DFT results

Task: estimate the r2SCAN shifted to the HSE06 gap result for monoclinic SmLiP₄O₁₂ [No. 15] (remark: 4f levels left out).
Answer: direct absorption edge (α = 1 μm⁻¹) 8.44 eV, calculated offset of the absorption onset above the band gap 0.32 eV, direct absorption edge (α = 10 μm⁻¹) 8.72 eV, linear absorption coefficient (direct transitions, 589 nm) 0.00 per μm and maximum theoretical PV efficiency for a 0.5-micrometer-thick absorber (direct absorption only) 0.0 %

Q: What does r2SCAN shifted to the HSE06 gap give for monoclinic Al₂MgTeO₆ [No. 15]?
A: The direct absorption edge (α = 1 μm⁻¹) is 4.58 eV, the calculated offset of the absorption onset above the band gap is 0.06 eV, the direct absorption edge (α = 10 μm⁻¹) is 4.84 eV, the linear absorption coefficient (direct transitions, 589 nm) is 0.00 per μm and the maximum theoretical PV efficiency for a 0.5-micrometer-thick absorber (direct absorption only) is 0.0 %.

Q: What does r2SCAN+rVV10 shifted to the HSE06 gap give for orthorhombic potassium magnesium gold selenide KMgAuSe₂ [No. 67]?
A: The direct absorption edge (α = 1 μm⁻¹) is 3.10 eV, the calculated offset of the absorption onset above the band gap is 0.25 eV, the direct absorption edge (α = 10 μm⁻¹) is 3.67 eV, the linear absorption coefficient (direct transitions, 589 nm) is 0.00 per μm and the maximum theoretical PV efficiency for a 0.5-micrometer-thick absorber (direct absorption only) is 3.8 %.

Q: What does r2SCAN+U shifted to the HSE06 gap give for trigonal sodium magnesium uranium chloride NaMgUCl₆ [No. 163]?
A: The direct absorption edge (α = 1 μm⁻¹) is 3.27 eV, the calculated offset of the absorption onset above the band gap is 0.00 eV, the direct absorption edge (α = 10 μm⁻¹) is 3.62 eV, the linear absorption coefficient (direct transitions, 589 nm) is 0.00 per μm and the maximum theoretical PV efficiency for a 0.5-micrometer-thick absorber (direct absorption only) is 2.4 %.

Q: What does r2SCAN shifted to the HSE06 gap give for tetragonal francium molybdenum hydride Fr₃MoH₈ [No. 121]?
A: The direct absorption edge (α = 1 μm⁻¹) is 2.88 eV, the calculated offset of the absorption onset above the band gap is 0.13 eV, the direct absorption edge (α = 10 μm⁻¹) is 4.69 eV, the linear absorption coefficient (direct transitions, 589 nm) is 0.00 per μm and the maximum theoretical PV efficiency for a 0.5-micrometer-thick absorber (direct absorption only) is 2.3 %.

Task: estimate the r2SCAN+U shifted to the HSE06 gap result for monoclinic lithium uranium bromide LiUBr₅ [No. 15].
Answer: direct absorption edge (α = 1 μm⁻¹) 3.54 eV, calculated offset of the absorption onset above the band gap 0.48 eV, direct absorption edge (α = 10 μm⁻¹) 4.16 eV, linear absorption coefficient (direct transitions, 589 nm) 0.00 per μm and maximum theoretical PV efficiency for a 0.5-micrometer-thick absorber (direct absorption only) 1.5 %

Task: estimate the r2SCAN shifted to the HSE06 gap result for orthorhombic SiO₂ [No. 19].
Answer: direct absorption edge (α = 1 μm⁻¹) 9.14 eV, calculated offset of the absorption onset above the band gap 1.64 eV, direct absorption edge (α = 10 μm⁻¹) 9.56 eV, linear absorption coefficient (direct transitions, 589 nm) 0.00 per μm and maximum theoretical PV efficiency for a 0.5-micrometer-thick absorber (direct absorption only) 0.0 %

Task: estimate the r2SCAN+rVV10 shifted to the HSE06 gap result for C10H8Cl4O6Pb [C2/c].
Answer: direct absorption edge (α = 1 μm⁻¹) 4.71 eV, calculated offset of the absorption onset above the band gap 0.04 eV, direct absorption edge (α = 10 μm⁻¹) 4.85 eV, linear absorption coefficient (direct transitions, 589 nm) 0.00 per μm and maximum theoretical PV efficiency for a 0.5-micrometer-thick absorber (direct absorption only) 0.0 %

Q: What does r2SCAN shifted to the HSE06 gap give for monoclinic calcium titanium tin oxide Ca₂Ti₂SnO₈ [No. 12]?
A: The direct absorption edge (α = 1 μm⁻¹) is 4.83 eV, the calculated offset of the absorption onset above the band gap is 0.15 eV, the direct absorption edge (α = 10 μm⁻¹) is 4.95 eV, the linear absorption coefficient (direct transitions, 589 nm) is 0.00 per μm and the maximum theoretical PV efficiency for a 0.5-micrometer-thick absorber (direct absorption only) is 0.0 %.

Q: What does r2SCAN shifted to the HSE06 gap give for KTP-type KGeO₅P?
A: The direct absorption edge (α = 1 μm⁻¹) is 6.23 eV, the calculated offset of the absorption onset above the band gap is 0.58 eV, the direct absorption edge (α = 10 μm⁻¹) is 7.17 eV, the linear absorption coefficient (direct transitions, 589 nm) is 0.00 per μm and the maximum theoretical PV efficiency for a 0.5-micrometer-thick absorber (direct absorption only) is 0.0 %.

Q: What does r2SCAN+U shifted to the HSE06 gap give for orthorhombic rubidium vanadium fluoride RbVF₄ [No. 65]?
A: The direct absorption edge (α = 1 μm⁻¹) is 4.88 eV, the calculated offset of the absorption onset above the band gap is 1.31 eV, the direct absorption edge (α = 10 μm⁻¹) is 4.95 eV, the linear absorption coefficient (direct transitions, 589 nm) is 0.00 per μm and the maximum theoretical PV efficiency for a 0.5-micrometer-thick absorber (direct absorption only) is 0.1 %.

Q: What does r2SCAN+U shifted to the HSE06 gap give for monoclinic cerium cobalt protactinium oxide CeCoPa₂O₈ [No. 10]?
A: The direct absorption edge (α = 1 μm⁻¹) is 2.94 eV, the calculated offset of the absorption onset above the band gap is 0.01 eV, the direct absorption edge (α = 10 μm⁻¹) is 3.99 eV, the linear absorption coefficient (direct transitions, 589 nm) is 0.00 per μm and the maximum theoretical PV efficiency for a 0.5-micrometer-thick absorber (direct absorption only) is 4.5 %.

Q: What does r2SCAN shifted to the HSE06 gap give for monoclinic Lu₂GeO₅ [No. 15]?
A: The direct absorption edge (α = 1 μm⁻¹) is 5.82 eV, the calculated offset of the absorption onset above the band gap is 0.27 eV, the direct absorption edge (α = 10 μm⁻¹) is 6.90 eV, the linear absorption coefficient (direct transitions, 589 nm) is 0.00 per μm and the maximum theoretical PV efficiency for a 0.5-micrometer-thick absorber (direct absorption only) is 0.0 %.

Q: What does r2SCAN shifted to the HSE06 gap give for hexagonal rubidium zinc beryllium fluoride RbZnBe₃F₉ [No. 188]?
A: The direct absorption edge (α = 1 μm⁻¹) is 9.75 eV, the calculated offset of the absorption onset above the band gap is 0.94 eV, the direct absorption edge (α = 10 μm⁻¹) is 10.47 eV, the linear absorption coefficient (direct transitions, 589 nm) is 0.00 per μm and the maximum theoretical PV efficiency for a 0.5-micrometer-thick absorber (direct absorption only) is 0.0 %.

Q: What does r2SCAN shifted to the HSE06 gap give for monoclinic sodium copper magnesium selenide NaCuMgSe₂ [No. 13]?
A: The direct absorption edge (α = 1 μm⁻¹) is 3.61 eV, the calculated offset of the absorption onset above the band gap is 0.50 eV, the direct absorption edge (α = 10 μm⁻¹) is 3.88 eV, the linear absorption coefficient (direct transitions, 589 nm) is 0.00 per μm and the maximum theoretical PV efficiency for a 0.5-micrometer-thick absorber (direct absorption only) is 0.8 %.

Task: estimate the r2SCAN shifted to the HSE06 gap result for orthorhombic calcium plutonium oxide Ca₂PuO₄ [No. 55].
Answer: direct absorption edge (α = 1 μm⁻¹) 3.60 eV, calculated offset of the absorption onset above the band gap 0.08 eV, direct absorption edge (α = 10 μm⁻¹) 5.04 eV, linear absorption coefficient (direct transitions, 589 nm) 0.00 per μm and maximum theoretical PV efficiency for a 0.5-micrometer-thick absorber (direct absorption only) 0.8 %

Q: What does r2SCAN+U shifted to the HSE06 gap give for monoclinic potassium uranium bromide K₃UBr₆ [No. 14]?
A: The direct absorption edge (α = 1 μm⁻¹) is 3.16 eV, the calculated offset of the absorption onset above the band gap is 0.06 eV, the direct absorption edge (α = 10 μm⁻¹) is 3.29 eV, the linear absorption coefficient (direct transitions, 589 nm) is 0.00 per μm and the maximum theoretical PV efficiency for a 0.5-micrometer-thick absorber (direct absorption only) is 2.0 %.

Task: estimate the r2SCAN shifted to the HSE06 gap result for monoclinic cesium copper fluoride Cs₇Cu₆F₁₉ [No. 14].
Answer: direct absorption edge (α = 1 μm⁻¹) 4.70 eV, calculated offset of the absorption onset above the band gap 0.03 eV, direct absorption edge (α = 10 μm⁻¹) 4.70 eV, linear absorption coefficient (direct transitions, 589 nm) 0.00 per μm and maximum theoretical PV efficiency for a 0.5-micrometer-thick absorber (direct absorption only) 0.0 %

Task: estimate the r2SCAN+rVV10 shifted to the HSE06 gap result for triclinic C₁₂H₁₄N₄NiO₆ [No. 2].
Answer: direct absorption edge (α = 1 μm⁻¹) 3.97 eV, calculated offset of the absorption onset above the band gap 0.54 eV, direct absorption edge (α = 10 μm⁻¹) 5.24 eV, linear absorption coefficient (direct transitions, 589 nm) 0.00 per μm and maximum theoretical PV efficiency for a 0.5-micrometer-thick absorber (direct absorption only) 0.2 %

Q: What does r2SCAN shifted to the HSE06 gap give for orthorhombic RbSrB₃H₁₂ [No. 33]?
A: The direct absorption edge (α = 1 μm⁻¹) is 7.31 eV, the calculated offset of the absorption onset above the band gap is 0.16 eV, the direct absorption edge (α = 10 μm⁻¹) is 7.55 eV, the linear absorption coefficient (direct transitions, 589 nm) is 0.00 per μm and the maximum theoretical PV efficiency for a 0.5-micrometer-thick absorber (direct absorption only) is 0.0 %.

Q: What does r2SCAN+rVV10 shifted to the HSE06 gap give for C20H16N4O16Pr2 [P-1] (remark: 4f levels left out)?
A: The direct absorption edge (α = 1 μm⁻¹) is 4.40 eV, the calculated offset of the absorption onset above the band gap is 0.02 eV, the direct absorption edge (α = 10 μm⁻¹) is 4.47 eV, the linear absorption coefficient (direct transitions, 589 nm) is 0.00 per μm and the maximum theoretical PV efficiency for a 0.5-micrometer-thick absorber (direct absorption only) is 0.0 %.

Task: estimate the r2SCAN+rVV10 shifted to the HSE06 gap result for orthorhombic strontium lead bromide Sr₃PbBr₈ [No. 21].
Answer: direct absorption edge (α = 1 μm⁻¹) 5.06 eV, calculated offset of the absorption onset above the band gap 0.17 eV, direct absorption edge (α = 10 μm⁻¹) 5.10 eV, linear absorption coefficient (direct transitions, 589 nm) 0.00 per μm and maximum theoretical PV efficiency for a 0.5-micrometer-thick absorber (direct absorption only) 0.0 %

Q: What does r2SCAN+rVV10 shifted to the HSE06 gap give for monoclinic potassium rhenium chloride K₃ReCl₇ [No. 8]?
A: The direct absorption edge (α = 1 μm⁻¹) is 3.13 eV, the calculated offset of the absorption onset above the band gap is 0.01 eV, the direct absorption edge (α = 10 μm⁻¹) is 4.07 eV, the linear absorption coefficient (direct transitions, 589 nm) is 0.00 per μm and the maximum theoretical PV efficiency for a 0.5-micrometer-thick absorber (direct absorption only) is 1.9 %.

Task: estimate the r2SCAN+rVV10 shifted to the HSE06 gap result for TlTaCl6 [C2/c].
Answer: direct absorption edge (α = 1 μm⁻¹) 3.87 eV, calculated offset of the absorption onset above the band gap 0.08 eV, direct absorption edge (α = 10 μm⁻¹) 4.06 eV, linear absorption coefficient (direct transitions, 589 nm) 0.00 per μm and maximum theoretical PV efficiency for a 0.5-micrometer-thick absorber (direct absorption only) 0.2 %

Task: estimate the r2SCAN shifted to the HSE06 gap + SOC result for LuOI [P4/nmm].
Answer: direct absorption edge (α = 1 μm⁻¹) 4.60 eV, calculated offset of the absorption onset above the band gap 0.61 eV, direct absorption edge (α = 10 μm⁻¹) 5.11 eV, linear absorption coefficient (direct transitions, 589 nm) 0.00 per μm and maximum theoretical PV efficiency for a 0.5-micrometer-thick absorber (direct absorption only) 0.0 %

Q: What does r2SCAN+rVV10 shifted to the HSE06 gap give for monoclinic C₄H₈CuF₂N₂O₂ [No. 14]?
A: The direct absorption edge (α = 1 μm⁻¹) is 4.94 eV, the calculated offset of the absorption onset above the band gap is 1.08 eV, the direct absorption edge (α = 10 μm⁻¹) is 7.03 eV, the linear absorption coefficient (direct transitions, 589 nm) is 0.00 per μm and the maximum theoretical PV efficiency for a 0.5-micrometer-thick absorber (direct absorption only) is 0.0 %.

Task: estimate the r2SCAN+rVV10 shifted to the HSE06 gap result for monoclinic CaNaGeBr₅ [No. 15].
Answer: direct absorption edge (α = 1 μm⁻¹) 4.12 eV, calculated offset of the absorption onset above the band gap 0.09 eV, direct absorption edge (α = 10 μm⁻¹) 4.25 eV, linear absorption coefficient (direct transitions, 589 nm) 0.00 per μm and maximum theoretical PV efficiency for a 0.5-micrometer-thick absorber (direct absorption only) 0.0 %

Task: estimate the r2SCAN shifted to the HSE06 gap result for Gd2GeO5 [P21/c].
Answer: direct absorption edge (α = 1 μm⁻¹) 5.70 eV, calculated offset of the absorption onset above the band gap 0.07 eV, direct absorption edge (α = 10 μm⁻¹) 6.15 eV, linear absorption coefficient (direct transitions, 589 nm) 0.00 per μm and maximum theoretical PV efficiency for a 0.5-micrometer-thick absorber (direct absorption only) 0.0 %

Q: What does r2SCAN+rVV10 shifted to the HSE06 gap give for monoclinic LaPS₄ [No. 14]?
A: The direct absorption edge (α = 1 μm⁻¹) is 3.59 eV, the calculated offset of the absorption onset above the band gap is 0.45 eV, the direct absorption edge (α = 10 μm⁻¹) is 4.19 eV, the linear absorption coefficient (direct transitions, 589 nm) is 0.00 per μm and the maximum theoretical PV efficiency for a 0.5-micrometer-thick absorber (direct absorption only) is 1.0 %.

Q: What does r2SCAN+rVV10 shifted to the HSE06 gap give for NaCa2SbBr8 [P2/m]?
A: The direct absorption edge (α = 1 μm⁻¹) is 3.16 eV, the calculated offset of the absorption onset above the band gap is 0.01 eV, the direct absorption edge (α = 10 μm⁻¹) is 3.50 eV, the linear absorption coefficient (direct transitions, 589 nm) is 0.00 per μm and the maximum theoretical PV efficiency for a 0.5-micrometer-thick absorber (direct absorption only) is 3.0 %.

Task: estimate the r2SCAN+rVV10 shifted to the HSE06 gap result for triclinic strontium silver zirconium chloride SrAg₂ZrCl₈ [No. 2].
Answer: direct absorption edge (α = 1 μm⁻¹) 3.47 eV, calculated offset of the absorption onset above the band gap 0.14 eV, direct absorption edge (α = 10 μm⁻¹) 4.22 eV, linear absorption coefficient (direct transitions, 589 nm) 0.00 per μm and maximum theoretical PV efficiency for a 0.5-micrometer-thick absorber (direct absorption only) 1.3 %

Task: estimate the r2SCAN shifted to the HSE06 gap result for triclinic CsC₄O₃N₂H₄I [No. 2].
Answer: direct absorption edge (α = 1 μm⁻¹) 3.96 eV, calculated offset of the absorption onset above the band gap 0.12 eV, direct absorption edge (α = 10 μm⁻¹) 6.12 eV, linear absorption coefficient (direct transitions, 589 nm) 0.00 per μm and maximum theoretical PV efficiency for a 0.5-micrometer-thick absorber (direct absorption only) 0.1 %